DFT results

TASK predicts that V_N near the Si3N4/Si(111) interface (within a-Si3N4, 5.4 Å beyond interface 1, first shell of 3 Si) (remark: one site in one model; shallow levels aren't counted; the defect moves or rebonds away from this site) has a thermodynamically stable charge state with the Fermi level at the Si valence band maximum of 1 e and a stable charge state at the Si CBM of -1 e.
HSE06 + transition-state theory with a kT/h prefactor gives a Ga dangling bond (backed by three N) near the interface of SiO2 on the polar faces of Al0.25Ga0.75N (0.6 Å into the Al0.25Ga0.75N from interface 1, the metal face, (0001), of Al0.25Ga0.75N against SiO2, total charge 0, reaction: among the atoms of Ga• + H2S, a step that breaks Ga-O and S-H and forms Al-S, Ga-O and O-H) (remark: one path at one site in one model; a more direct path may be much lower; more than one step, with one saddle converged; not checked against measurements) an order of magnitude, log10(k/s⁻¹), of the forward rate with zero-point vibrational energy correction at 125 °C of -0.6, an order of magnitude, log10(k/s⁻¹), of the forward rate with zero-point vibrational energy correction at 400 °C of 5.1, a zero-point-corrected log10 of the reverse reaction rate in s⁻¹ at 125 °C of -2.1 and a zero-point-corrected log10 of the reverse reaction rate in s⁻¹ at 400 °C of 4.2.
r2SCAN with semicore states predicts that an In atom (bonded to 6 O at 2.07 to 2.43 Å) in In2O3 (amorphous) (pristine, quenched model 6) (remark: such values missed their lab check, which had only other elements; a learned potential made the glass) has a C_Q (e²qQ/h) of ¹¹⁵In of -361 MHz.
r2SCAN+rVV10 predicts that restructured clean β-Si3N4(0001) after a surface uptake of 6.0 HF nm⁻² (in-plane supercell area: 1.50 nm2) (remark: a rebuilt layer, which a real surface needn't reach; from a provisional projection) has an initial-state average ICOHP of the back bonds to Si left unbroken, for surface N that gains 1 added H neighbors of -8.06 eV and a final-state average ICOHP of the unbroken back bonds to Si of surface N atoms having 1 added H neighbors of -8.65 eV.